First-principles data

Within RPBE + transition-state theory with r2SCAN vibrations, the point defect Si_{i} in Hf2Si (dihafnium silicide) (space group I4/mcm) (remark: the same calculation in r2SCAN missed its lab check on diffusion in compounds; a lower path may exist) is found to have a base-10 logarithm of the point-defect diffusivity (cm²/s) at 300 °C for migration within the basal plane of -15.4. A Ga atom (neighbours O at 1.85, 1.91, 1.92 and 2.03 Å; H at 1.87 Å; nearest metal Ga at 2.86 Å; 1.87 Å from the defect) at an O vacancy holding two H (charge +1; as H2; the missing O was bonded to 1 In and 2 Ga; nearest metals Ga at 2.1 Å, In at 2.5 Å, Ga at 2.6 Å, Ga at 2.9 Å and Ga at 3.4 Å) in amorphous In-Ga-Zn oxide (In:Ga:Zn = 1:4:1) was studied in LAK on r2SCAN geometries (remark: not checked against measurements; a learned potential made the glass; the isotropic part lacks core polarization; this form is never the stable one in HSE06), where its isotropic average Tr(A)/3 of the ⁶⁹Ga hyperfine tensor equals 549 MHz, its ⁶⁹Ga principal HFCC (smallest in magnitude) equals 505 MHz, its intermediate-magnitude principal value of the ⁶⁹Ga hyperfine tensor equals 509 MHz and its ⁶⁹Ga hyperfine principal value (largest in magnitude) equals 633 MHz. Mn-doped polar orthorhombic ZrO2 (Pca2₁) with Mn on 9.38% of cation sites and charge-compensating vacancies on 4.69% of O sites (0 GPa, Zr29Mn3O61 quasirandom supercell, single configuration, single domain, 1-axis on the long axis, 3-axis on the polarization vector as defined from cubic fluorite) was studied in r2SCAN+rVV10 (remark: not checked against measurements; a more distorted form of the stress-free polar phase is lower), where its elastic constant C44 equals 62 GPa, its elastic constant C55 equals 68 GPa and its elastic constant C66 equals 83 GPa. Within DFT-LDA, halite-type ZnO with strontium replacing 4.17% of the host cations (fully relaxed, single Zn46Sr2O48 SQS) (remark: the same calculation in r2SCAN+rVV10 missed its lab check) is found to have an energy difference from the wurtzite phase, E − E_wurtzite of 215.4 meV per formula unit. Within r2SCAN on r2SCAN+rVV10 geometries, the reaction P-O + HCl → P-Cl + H-O of one molecule with one P-O bond in phosphosilicate glass with one P to eight Si (modelled as Si32P4O74) (at one 1.58 Å bond picked for a low product, with the attacked P bonded to 4 O, and the leaving O to 1 P and 1 Si at an angle of 143° to the bond) (remark: barely checked against measurements; the glass is a bond-switching model; probably about 0.2 eV too low, to judge by coupled cluster on molecules) is found to have an E(TS) − E(free molecule) − E(empty glass) of 2.87 eV and an E_a (from the molecule's lowest state next to the bond) of 2.74 eV. gaseous Ir(NH2)2 (name: diamidoiridium) was studied in ωB97M-V//ωB97X-D3(BJ), where its Ir 5d contribution to the orbital occupied by the extra electron at the optimized anion geometry equals 85 %, its Ir 6s contribution to the orbital occupied by the extra electron at the optimized anion geometry equals 11 % and its excess-electron orbital RMS radius (optimised anion) equals 1.3 Å. the dissociation step *CCCHCHCC → *CCHCHCC + *C on the (110) facet of Mo was studied in harmonic transition-state theory on RPBE//rev-vdW-DF2, where its 200 °C forward rate constant, log10(k/s⁻¹) equals 0.4, its 300 °C forward rate constant, log10(k/s⁻¹) equals 2.6, its 400 °C forward rate constant, log10(k/s⁻¹) equals 4.2 and its log10 of the backward rate constant in site⁻¹ s⁻¹ at 300 °C and unit coverages equals 3.4. The etch step (*Ge)2(*GeH)GeH + CF2(g) → (*Ge)2GeH-CF2-*GeH (CF2 inserting into the Ge-Ge dimer bond) on hydrogen-passivated Ge(100)-2×1 surface with one hydrogen atom on each dimer atom (1.28 nm² supercell) was studied in RPBE//r2SCAN+rVV10 (remark: not checked against measurements), where its adsorption energy E_ads before reaction (negative = exothermic) equals 0.12 eV and its energy of the product state with respect to the non-interacting reactants equals -1.43 eV. Within transition-state theory on optB88-vdW//r2SCAN+rVV10, the reaction [C4H9O3P]H* + Ru(EtCp)2 → [C4H9O3P]Ru(EtCp)* + EtCpH (Ru(EtCp)2 = bis(ethylcyclopentadienyl)ruthenium) at a full inhibitor layer of butylphosphonic acid (bound by BuPO3H2 + OH* → PC4H10O3* + H2O; 3.3 per nm²), less one molecule per cell, on amorphous HfO2 with 6.7 OH/nm² (cell footprint 1.19 nm², gas pressure set to 10 Pa) (remark: not checked against measurements; from a constrained structure, not a true saddle; one patch of a glass that a learned potential made; with estimated vibrations) is found to have a log10 of the surface reaction rate constant relative to the adsorbed state, k in s⁻¹, T = 250 °C of -15.0. The reaction RuO3(OH)* + H2 → RuHO3* + H2O on hydroxylated monoclinic ZrO2(-111), with 4.5 bridging OH per nm², carrying the product of O-H* + RuO4 → O-RuO3(OH)* (1.33 nm² cell) was studied in r2SCAN+rVV10, where its r(Ru–H) for the bond formed, product structure equals 1.60 Å. PCl3 adsorbed on bare NiSi(010), in the setting Pnma, whose b is the shortest axis (coverage 0.89 per nm², reacted: split into PCl2 (on Ni and Si) and Cl (on Si), 1 P-Cl bond opened) was studied in vdW-DF2 (remark: not checked against measurements; the thin slab distorts; the surface is metastable, as it has a lower form; other products may be lower), where its reactive chemisorption energy, gas-phase reference (negative = exothermic) equals -2.04 eV. Within HSE06 hybrid DFT, Pb on Si's site in α-quartz SiO2 (space group P3221) (in its lowest form at each charge) (remark: not checked against measurements) is found to have a (0/-) level relative to the valence band maximum of 4.62 eV, a pressure coefficient of the (0/-1) transition level relative to the valence band maximum of 97 meV/GPa and a pressure derivative of the (0/-1) level depth below the conduction-band minimum of 8 meV/GPa. Within r2SCAN molecular dynamics, one impact of a neutral 50 eV Ar atom on clean W(110) surface (at normal incidence, aiming point 0.1 Å from the highest W atom, line of incidence 0.10 Å from surface W and 1.48 Å from W at a depth of 2.1 Å, substrate at 0 K, depths relative to the highest substrate atom, positive into the substrate) (remark: one trajectory, not a mean) is found to have a kinetic energy of the impinging particle at a simulation time of 0.8 fs of 50.02 eV, a kinetic energy of the impinging particle at a simulation time of 5 fs of 49.99 eV, a kinetic energy of the impinging particle at a simulation time of 9.2 fs of 49.89 eV, a kinetic energy of the impinging particle at a simulation time of 13.4 fs of 49.00 eV, a kinetic energy of the impinging particle at a simulation time of 17.7 fs of 38.55 eV and a kinetic energy of the impinging particle at a simulation time of 21.8 fs of 2.98 eV. Within r2SCAN ΔSCF, the O atom (of those within 4 Å) whose 1s level changes most at an O vacancy holding two H (charge 0) in amorphous In-Ga-Zn oxide (In:Ga:Zn = 4:1:1) (remark: not checked against measurements; a learned potential made the glass; some sites include a lasting rearrangement of the glass) is found to have an average O 1s binding energy shift of 4 sites with respect to the O average in the defect-free film of 0.19 eV, an O 1s chemical shift with respect to the average O 1s binding energy in the defect-free film, lowest of 4 sites of -0.20 eV, a maximum ΔE_B(O 1s) over 4 sites, referenced to the mean for O in the defect-free film of 0.76 eV and an O 1s XPS BE shift variability between sites (1 SD, n = 4) of 0.42 eV. the aqueous conversion of [Bi(NH3)(OH)(H2O)4]²⁺ (octahedral, singlet) to [Bi(NH3)(OH)(H2O)4]²⁺ (pentagonal pyramidal, singlet) was studied in ωB97M-V/SMD//B3LYP-D4 with 12 explicit outer waters and a learned potential's vibrations (remark: not checked against measurements; unsure by about 10 kJ/mol), where its standard Gibbs energy difference (products − reactants) at 25 °C equals 26.0 kJ mol⁻¹. An O atom (bonded to 2 Si at 1.63 to 1.68 Å and 1 La at 2.80 Å; 1.4 Å into the amorphous SiO2 from the interface) in a stack of amorphous SiO2 with an amorphous La2O3 overlayer was studied in PBEsol ΔSCF on HSE06 geometries (remark: atoms' shifts narrowly missed their lab check; one small model of the interface; includes this model's interface dipole), where its ΔBE(O 1s) vs. the amorphous La2O3 interior mean equals 2.83 eV, its O 1s binding-energy shift in the initial-state approximation, referenced to the mean line inside the amorphous La2O3 layer equals 1.25 eV and its ΔBE(O 1s) from final-state screening (vs. a-La2O3 interior average) equals 1.58 eV.